Formula; Symmetry; Functional; Theoretical band-gap energy [eV]
WTeO6; R-3; DD-r2SCANH with spin-orbit coupling; 3.92
Ge4As3P5; Cm; HSE06; 2.07